Relaxed structures from a DFT study of C on As's site at the Al core of the 30° Shockley partial in AlAs (F-43m)

They can include metastable forms and reference structures, such as a clean host or a free molecule. Learned potentials proposed many of the starting structures, and made any amorphous part.

The defect in the dipole's cell (Al288As287C, charge +1), relaxed in r2SCAN:
576
Lattice="21.4726 -19.6914 0.9582 20.3661 19.6914 -0.876 0 0 16.0645" pbc="T T T"
As 12.511 9.421 -0.375
Al 14.845 10.242 -0.263
Al 28.778 10.22 -0.316
As 14.866 12.714 -0.25
As 17.219 6.145 -0.204
As 24.193 6.132 -0.169
Al 26.505 6.949 -0.226
Al 19.545 6.953 -0.169
As 19.514 9.412 -0.189
As 26.468 9.403 -0.232
Al 21.836 10.224 -0.182
As 21.834 12.683 -0.151
Al 17.205 13.517 -0.167
Al 24.15 13.497 -0.179
As 21.953 2.857 -0.082
Al 17.291 3.689 -0.133
Al 24.263 3.677 -0.101
As 17.262 15.98 -0.088
As 24.168 15.956 -0.106
Al 19.599 16.811 -0.057
Al 15.242 0.417 0.043
Al 22.078 0.402 0.04
As 12.996 -0.46 0.128
Al 26.905 -2.86 0.244
Al 13.017 -2.925 0.281
As 29.339 -6.953 0.389
As 31.696 -3.603 0.395
Al 10.746 -6.311 0.464
Al 31.665 -6.093 0.481
As 10.78 -3.899 0.47
As 8.406 -7.027 0.591
Al 6.103 -2.906 0.708
Al 34.047 -2.815 0.816
As 6.144 -0.432 0.845
Al 3.904 0.442 0.948
As 41.24 -0.414 1.04
Al 38.935 0.422 1.091
As 34.187 -0.37 1.175
As 4.227 2.885 1.2
Al 6.59 3.684 1.27
As 6.649 6.146 1.372
As 32.21 3.021 1.522
Al 34.522 3.743 1.468
As 34.576 6.196 1.499
Al 8.995 6.932 1.555
Al 29.981 6.957 1.627
Al 11.343 10.261 1.611
As 11.44 2.819 1.667
As 13.707 6.14 1.711
As 29.953 9.414 1.662
As 9.594 -0.616 1.757
Al 13.765 3.68 1.788
Al 27.777 3.689 1.809
As 20.713 6.135 1.848
As 27.675 6.142 1.772
Al 23.031 6.948 1.839
Al 16.039 6.959 1.789
As 16.019 9.422 1.758
As 22.995 9.405 1.824
Al 18.35 10.232 1.816
Al 25.312 10.216 1.785
As 18.361 12.694 1.843
As 25.3 12.673 1.813
As 18.465 2.864 1.899
As 25.462 2.865 1.896
Al 20.785 3.678 1.915
Al 20.687 13.51 1.865
As 20.733 15.972 1.944
Al 23.056 16.803 1.928
As 30.079 -0.428 1.957
Al 25.558 0.412 2.039
Al 21.039 -15.986 2.149
As 16.313 -0.413 2.105
As 23.259 -0.419 2.057
Al 11.785 0.403 2.055
Al 18.618 0.411 2.062
As 18.707 -16.809 2.169
As 21.129 -13.528 2.238
As 21.083 -3.69 2.185
Al 16.441 -2.871 2.212
Al 23.399 -2.874 2.192
Al 16.514 -12.688 2.303
Al 23.455 -12.711 2.251
As 16.529 -10.234 2.329
As 23.484 -10.249 2.281
Al 18.841 -9.421 2.284
Al 25.812 -9.436 2.327
As 18.823 -6.963 2.268
As 25.808 -6.974 2.3
Al 14.182 -6.167 2.349
Al 21.139 -6.148 2.253
As 14.143 -3.707 2.308
As 28.096 -3.694 2.284
Al 30.412 -2.833 2.323
Al 32.209 0.699 2.277
Al 28.134 -6.154 2.373
Al 9.564 -3.018 2.396
As 30.492 -10.279 2.47
Al 11.895 -9.455 2.462
As 11.882 -7.006 2.495
As 32.837 -6.948 2.517
Al 7.245 -6.216 2.612
Al 35.181 -6.16 2.716
As 7.254 -3.763 2.667
Al 7.492 0.411 2.735
As 35.24 -3.697 2.796
Al 37.592 -2.883 2.892
As 2.828 -0.422 2.961
Al 0.536 0.422 3.008
As 37.805 -0.428 3.088
Al 35.511 0.389 3.164
As 7.811 2.822 3.265
As 35.653 2.861 3.433
Al 33.438 6.998 3.529
Al 10.184 3.589 3.607
Al 31.156 3.806 3.625
As 10.178 6.074 3.592
As 12.51 9.415 3.642
As 31.116 6.238 3.653
Al 12.508 6.938 3.696
Al 28.794 10.219 3.69
As 14.949 2.859 3.836
As 28.903 2.858 3.833
As 17.213 6.139 3.814
As 24.204 6.134 3.845
Al 19.542 6.952 3.848
Al 26.516 6.953 3.786
As 19.515 9.413 3.828
As 26.48 9.409 3.781
Al 14.846 10.231 3.758
Al 21.839 10.227 3.836
As 14.868 12.697 3.776
Al 24.164 13.507 3.837
As 21.973 2.861 3.929
Al 17.282 3.679 3.889
Al 24.286 3.678 3.901
As 21.844 12.69 3.865
Al 17.202 13.509 3.856
As 17.258 15.97 3.941
As 24.212 15.974 3.909
Al 29.002 0.39 4.005
Al 19.59 16.803 3.966
As 19.807 -0.415 4.066
As 26.704 -0.423 4.074
Al 15.089 0.41 4.08
Al 22.106 0.407 4.057
As 22.198 -16.808 4.15
Al 17.588 -15.987 4.214
Al 24.536 -15.984 4.17
As 17.612 -3.693 4.216
As 24.576 -3.698 4.221
Al 19.919 -2.871 4.186
As 12.75 -0.428 4.191
As 17.663 -13.525 4.292
As 24.618 -13.525 4.261
Al 19.978 -12.703 4.257
Al 26.953 -12.712 4.329
As 19.999 -10.243 4.289
As 26.991 -10.246 4.347
Al 15.377 -9.425 4.349
Al 22.319 -9.427 4.287
As 15.357 -6.972 4.342
As 22.306 -6.967 4.269
Al 24.629 -6.156 4.295
Al 17.665 -6.149 4.279
Al 12.959 -2.884 4.301
Al 26.895 -2.872 4.258
As 13.072 -10.253 4.438
As 29.342 -6.952 4.402
As 31.704 -3.591 4.387
Al 29.326 -9.431 4.454
Al 10.692 -6.152 4.487
Al 31.669 -6.085 4.49
As 10.646 -3.66 4.5
As 8.402 -7.014 4.603
Al 6.173 -2.907 4.721
Al 34.082 -2.857 4.805
As 6.423 -0.437 4.815
Al 4.079 0.411 4.938
Al 32.291 0.692 4.884
As 41.217 -0.424 5.076
Al 38.932 0.421 5.127
As 34.421 -0.443 5.204
As 4.248 2.869 5.208
Al 6.602 3.673 5.269
As 6.655 6.138 5.377
Al 34.569 3.77 5.465
As 34.598 6.212 5.524
Al 8.998 6.931 5.564
Al 11.342 10.262 5.625
As 11.395 2.789 5.707
As 32.282 3.015 5.659
As 13.694 6.122 5.731
Al 29.964 6.997 5.684
As 29.947 9.441 5.697
Al 13.741 3.655 5.813
Al 27.736 3.687 5.83
As 27.671 6.143 5.793
Al 16.03 6.948 5.808
As 16.015 9.413 5.78
As 22.998 9.401 5.839
Al 18.347 10.227 5.833
Al 25.314 10.209 5.8
As 25.297 12.664 5.833
As 18.478 2.866 5.912
As 25.437 2.859 5.926
Al 20.8 3.679 5.928
As 20.717 6.135 5.862
Al 23.036 6.944 5.853
As 18.361 12.69 5.863
Al 20.687 13.51 5.881
Al 23.059 16.808 5.933
As 30.308 -0.354 6.015
Al 18.632 0.412 6.048
As 20.737 15.972 5.959
As 16.333 -0.418 6.059
As 23.259 -0.421 6.089
Al 25.559 0.405 6.066
As 18.738 -16.811 6.207
Al 21.058 -15.982 6.176
As 21.083 -3.689 6.209
Al 16.443 -2.874 6.212
Al 23.398 -2.875 6.212
As 21.134 -13.522 6.258
Al 16.537 -12.679 6.317
Al 23.457 -12.699 6.269
As 23.489 -10.239 6.298
Al 18.848 -9.415 6.303
Al 25.818 -9.426 6.345
As 18.824 -6.959 6.291
As 25.819 -6.961 6.316
Al 14.188 -6.17 6.35
Al 21.14 -6.146 6.273
As 14.145 -3.712 6.286
As 28.126 -3.67 6.291
Al 30.449 -2.798 6.321
Al 11.657 0.389 6.273
As 16.535 -10.226 6.351
Al 11.9 -9.457 6.445
As 11.886 -7.01 6.442
Al 28.149 -6.138 6.384
As 30.492 -10.281 6.484
As 32.834 -6.947 6.531
Al 7.244 -6.237 6.64
Al 9.537 -3.016 6.633
Al 35.18 -6.171 6.74
As 7.234 -3.786 6.72
As 35.236 -3.708 6.822
Al 37.587 -2.885 6.918
As 2.854 -0.415 6.917
Al 0.555 0.423 6.997
Al 7.362 0.436 6.957
As 37.806 -0.427 7.14
Al 35.54 0.454 7.188
As 9.537 -0.609 7.254
As 7.773 2.858 7.301
As 35.672 2.899 7.454
Al 10.161 3.608 7.636
As 10.17 6.088 7.611
Al 33.441 7.013 7.552
Al 31.142 3.773 7.706
As 31.129 6.211 7.684
Al 12.505 6.943 7.712
As 12.509 9.421 7.658
Al 28.786 10.205 7.73
As 14.97 2.861 7.847
As 17.219 6.145 7.829
Al 26.51 6.945 7.81
As 19.515 9.412 7.844
As 26.473 9.398 7.801
Al 14.846 10.236 7.78
Al 21.837 10.223 7.849
As 14.867 12.705 7.805
As 28.882 2.89 7.863
Al 17.292 3.689 7.898
Al 24.285 3.676 7.935
As 24.199 6.13 7.866
Al 19.546 6.953 7.862
As 21.835 12.682 7.881
Al 17.205 13.513 7.875
Al 24.151 13.495 7.852
As 24.169 15.955 7.927
Al 29.059 0.448 7.975
As 21.97 2.859 7.954
As 17.262 15.976 7.964
Al 19.6 16.809 7.986
As 19.775 -0.411 8.089
As 26.769 -0.415 8.078
Al 15.24 0.417 8.074
Al 22.087 0.404 8.079
As 22.207 -16.809 8.177
Al 17.616 -15.976 8.242
Al 24.545 -15.987 8.183
As 17.596 -3.685 8.235
As 24.592 -3.688 8.236
Al 19.908 -2.867 8.204
As 12.994 -0.461 8.16
As 17.672 -13.517 8.314
As 24.621 -13.526 8.272
Al 19.986 -12.698 8.277
Al 26.958 -12.721 8.34
As 20.006 -10.238 8.306
Al 22.325 -9.422 8.305
As 22.315 -6.962 8.286
Al 17.655 -6.144 8.297
Al 24.638 -6.149 8.31
Al 13.017 -2.926 8.314
Al 26.915 -2.87 8.265
As 26.991 -10.252 8.363
Al 15.368 -9.419 8.367
As 15.342 -6.962 8.362
As 29.338 -6.955 8.418
As 31.685 -3.605 8.404
As 13.054 -10.227 8.457
Al 29.325 -9.435 8.469
Al 10.747 -6.314 8.497
Al 31.665 -6.099 8.509
As 10.779 -3.901 8.502
As 8.41 -7.039 8.628
Al 6.103 -2.908 8.738
Al 34.047 -2.884 8.815
As 6.144 -0.433 8.88
Al 3.905 0.442 8.986
As 34.322 -0.423 9.148
As 41.253 -0.417 9.096
Al 38.955 0.426 9.158
As 4.228 2.886 9.235
Al 6.59 3.685 9.303
As 6.649 6.147 9.406
Al 34.583 3.759 9.502
As 34.584 6.205 9.544
Al 32.263 0.688 9.582
Al 8.996 6.934 9.588
Al 11.343 10.264 9.645
As 11.44 2.82 9.697
As 13.706 6.141 9.742
Al 29.984 6.952 9.734
As 29.955 9.409 9.727
As 9.595 -0.616 9.787
As 32.259 3.054 9.791
Al 13.765 3.681 9.818
As 27.674 6.149 9.819
Al 16.039 6.957 9.824
As 16.02 9.42 9.798
Al 25.311 10.215 9.816
As 25.301 12.672 9.844
As 18.465 2.864 9.929
Al 20.784 3.679 9.943
Al 27.77 3.701 9.899
As 20.712 6.135 9.878
Al 23.03 6.949 9.87
As 22.995 9.405 9.855
Al 18.351 10.23 9.85
As 18.363 12.692 9.881
Al 20.689 13.509 9.9
As 25.465 2.865 9.956
As 20.736 15.971 9.982
Al 23.058 16.803 9.962
As 16.31 -0.414 10.137
As 23.285 -0.415 10.091
As 30.19 -0.398 10.082
Al 11.785 0.404 10.087
Al 18.614 0.411 10.093
Al 25.592 0.412 10.072
Al 21.05 -15.984 10.205
As 21.091 -3.686 10.219
Al 16.441 -2.871 10.245
Al 23.408 -2.871 10.226
As 18.721 -16.807 10.254
As 21.133 -13.524 10.279
Al 16.527 -12.684 10.335
Al 23.46 -12.707 10.287
As 23.489 -10.244 10.316
Al 18.846 -9.418 10.317
As 18.827 -6.96 10.302
As 25.816 -6.964 10.334
Al 21.143 -6.144 10.286
As 14.142 -3.708 10.341
As 28.114 -3.677 10.314
As 16.532 -10.231 10.362
Al 25.817 -9.429 10.36
Al 14.182 -6.168 10.384
Al 28.145 -6.146 10.403
Al 9.565 -3.018 10.427
Al 30.445 -2.855 10.361
As 30.492 -10.277 10.504
Al 11.897 -9.458 10.499
As 11.882 -7.009 10.529
As 32.833 -6.942 10.552
Al 7.245 -6.215 10.642
As 7.255 -3.762 10.697
Al 35.171 -6.145 10.761
Al 7.496 0.412 10.766
As 35.209 -3.666 10.854
Al 37.571 -2.875 10.931
As 2.831 -0.423 11.002
As 37.739 -0.41 11.133
Al 0.54 0.423 11.058
Al 35.472 0.501 11.215
As 7.814 2.823 11.296
As 35.577 2.929 11.552
Al 10.186 3.591 11.639
As 10.179 6.076 11.625
Al 33.43 6.989 11.59
As 31.142 6.14 11.731
Al 12.51 6.94 11.728
As 12.511 9.419 11.675
Al 28.786 10.235 11.732
As 17.213 6.137 11.846
Al 26.507 6.959 11.831
As 26.475 9.414 11.815
Al 14.844 10.24 11.793
As 14.863 12.712 11.814
As 14.947 2.859 11.867
As 28.947 2.913 11.923
Al 17.28 3.678 11.918
Al 24.266 3.683 11.94
As 24.197 6.138 11.878
Al 19.541 6.95 11.88
As 19.516 9.411 11.86
Al 21.839 10.226 11.867
As 21.847 12.688 11.897
Al 17.2 13.517 11.888
Al 24.166 13.507 11.868
As 24.216 15.973 11.941
As 21.959 2.86 11.96
As 17.248 15.981 11.974
Al 19.584 16.806 11.999
As 19.803 -0.418 12.093
As 26.75 -0.413 12.11
Al 15.087 0.41 12.112
Al 22.101 0.406 12.079
Al 29.022 0.48 12.09
Al 31.284 3.693 12.076
As 22.209 -16.809 12.199
Al 24.544 -15.983 12.209
As 17.611 -3.697 12.248
Al 19.918 -2.873 12.217
As 12.749 -0.428 12.223
Al 17.549 -15.977 12.283
As 17.654 -13.521 12.333
As 24.62 -13.523 12.297
Al 19.974 -12.702 12.294
As 19.997 -10.242 12.323
Al 22.319 -9.424 12.321
As 22.311 -6.963 12.302
Al 17.662 -6.154 12.312
Al 24.636 -6.149 12.329
As 24.593 -3.687 12.256
Al 12.959 -2.883 12.334
Al 26.917 -2.866 12.297
Al 26.955 -12.71 12.363
As 26.991 -10.242 12.381
Al 15.372 -9.434 12.385
As 15.355 -6.98 12.375
As 29.337 -6.948 12.438
As 31.676 -3.601 12.438
As 13.068 -10.262 12.473
Al 29.325 -9.429 12.489
Al 10.691 -6.15 12.52
Al 31.665 -6.097 12.533
As 10.646 -3.659 12.532
As 8.399 -7.002 12.638
Al 6.175 -2.904 12.751
Al 34.006 -2.797 12.844
As 6.43 -0.436 12.847
Al 4.087 0.411 12.971
As 41.182 -0.419 13.11
As 34.18 -0.3 13.17
Al 38.888 0.429 13.171
As 4.258 2.869 13.242
Al 6.609 3.675 13.302
As 6.659 6.14 13.409
Al 34.168 3.67 13.563
As 34.54 6.128 13.568
Al 9.001 6.934 13.597
Al 32.239 1.108 13.687
As 11.397 2.79 13.739
C 32.261 3.042 13.692
Al 29.976 7.001 13.718
As 29.944 9.445 13.723
Al 11.345 10.264 13.659
Al 13.742 3.656 13.845
As 13.695 6.122 13.763
As 27.67 6.152 13.825
Al 16.031 6.948 13.839
As 16.017 9.414 13.808
Al 25.309 10.213 13.834
As 18.47 2.864 13.943
Al 27.71 3.693 13.899
As 20.712 6.134 13.894
Al 23.029 6.947 13.886
As 22.994 9.403 13.871
Al 18.348 10.228 13.863
As 18.363 12.691 13.89
As 25.295 12.668 13.866
Al 20.689 13.51 13.91
As 25.415 2.861 13.956
Al 20.788 3.678 13.959
As 20.74 15.972 13.985
Al 23.062 16.808 13.962
As 16.331 -0.42 14.09
As 23.244 -0.425 14.106
As 30.286 -0.299 14.103
Al 18.628 0.41 14.076
Al 25.538 0.41 14.087
As 18.723 -16.808 14.25
Al 21.049 -15.979 14.213
As 21.08 -3.696 14.239
Al 16.441 -2.876 14.243
Al 23.395 -2.879 14.243
As 21.131 -13.521 14.292
Al 23.456 -12.697 14.303
As 23.491 -10.235 14.331
Al 18.827 -9.436 14.336
As 18.815 -6.975 14.323
Al 21.133 -6.155 14.304
As 14.143 -3.714 14.318
As 28.146 -3.637 14.338
Al 11.658 0.39 14.306
Al 16.483 -12.73 14.355
As 16.511 -10.264 14.385
Al 25.821 -9.418 14.379
As 25.828 -6.949 14.351
Al 14.187 -6.172 14.382
Al 28.159 -6.118 14.425
Al 30.482 -2.782 14.4
As 30.495 -10.277 14.517
Al 11.896 -9.456 14.479
As 11.884 -7.009 14.473
As 32.835 -6.944 14.568
Al 7.239 -6.226 14.672
Al 9.537 -3.014 14.665
Al 35.168 -6.127 14.763
As 7.233 -3.778 14.752
As 35.201 -3.645 14.847
Al 37.564 -2.867 14.945
As 2.853 -0.415 14.943
Al 0.552 0.423 15.017
Al 7.365 0.437 14.989
As 37.7 -0.405 15.156
As 9.539 -0.607 15.288
Al 35.405 0.472 15.268
As 7.777 2.858 15.334
As 35.564 2.917 15.448
Al 31.307 3.669 15.375
As 10.172 6.089 15.643
Al 33.414 7.01 15.572
Al 10.164 3.609 15.669
As 31.137 6.134 15.665
Al 12.507 6.943 15.745
As 28.959 2.918 15.846
As 14.97 2.86 15.88
Al 28.971 0.481 16.03
As 19.768 -0.415 16.117
As 26.705 -0.411 16.098
As 22.213 -16.811 16.201
Al 17.535 -15.98 16.247
Al 24.549 -15.986 16.211
Al 19.904 -2.871 16.233
As 17.651 -13.525 16.345
As 24.622 -13.526 16.302
Al 19.969 -12.706 16.306
As 19.996 -10.246 16.337
Al 22.317 -9.427 16.336
As 22.309 -6.967 16.317
Al 24.632 -6.151 16.343
Al 17.651 -6.149 16.328
As 17.593 -3.69 16.265
As 24.586 -3.691 16.268
Al 26.959 -12.721 16.371
As 26.992 -10.251 16.394
Al 15.361 -9.426 16.398
As 15.34 -6.968 16.392
As 13.048 -10.229 16.489
Al 29.325 -9.433 16.501
